Simulation summary

crystal, space group, case, method, remark, heat of formation [eV per atom]
tetragonal AlFe3V2, P4/mmm, -, WC, -, -0.34
tetragonal Ni15CoMn4, P4/mmm, -, DFT-PBEsol, -, -0.07
Sc4BSb2, I4/mmm, -, DFT (LDA), doubtful: it includes the strain energy of another functional's geometry, -0.80
trigonal WHfSi2C4, P3m1, "P3m1 configuration, 30% heteroatomic pairs", PET-OMAD-S (machine-learned potential), -, 0.13
tetragonal Pd4Sr2As3Sb, P-4m2, -, WC, doubtful: it includes the strain energy of another functional's geometry, -0.79
CuRhNi2Al2, Amm2, -, hybrid DFT (HSE06), doubtful: it includes the strain energy of another functional's geometry, -0.48
tetragonal CuBa2F6, I4/mmm, -, DFT (r2SCAN), -, -3.44
tetragonal Ir4Pd4Si3Ge, I4mm, -, DFT (r2SCAN), -, -0.48
orthorhombic Pb3MgSe3Te, Pmm2, -, N12, -, -0.50
Hf3Ni, Cmcm, -, DFT-PBEsol, -, -0.25
ZnLuAlS4, I-4, -, DFT (LDA), -, -1.30
BaHfTa2O8, P-3m1, -, SCAN, -, -3.31
trigonal PbTlSbBr6, P312, -, DFT-PBEsol, -, -0.89
orthorhombic Pd3Ni4Co, Cmmm, -, PET-OMat-S (machine-learned potential), -, 0.03
trigonal Al6Cu3Pt, P3m1, -, mBEEF, doubtful: it includes the strain energy of another functional's geometry, -0.48
orthorhombic MgAgCu4Co2, Pmm2, -, DFT-PBEsol, -, 0.20
FeIr3Pd3, Cm, -, hybrid DFT (HSE06), not the ground state; doubtful: it includes the strain energy of another functional's geometry, 0.00
trigonal FeV2, P-3m1, -, r2SCAN-L, doubtful: it includes the strain energy of another functional's geometry, -0.12
monoclinic Co2W5CrMo4, C2/m, -, DFT (r2SCAN), -, 0.38
triclinic C18H10Te4, P-1, -, r2SCAN+D3(BJ), -, 0.16
NaPbSb, P63mc, -, PET-OMAD-S (machine-learned potential), -, -0.19
trigonal CdGeIn2O5, P3m1, -, MS2, doubtful: it includes the strain energy of another functional's geometry, -1.16
YCuSnS3, P21/m, -, DFT-PBEsol, -, -1.12
trigonal In3GaN3As, P3m1, -, SCAN+rVV10, -, -0.04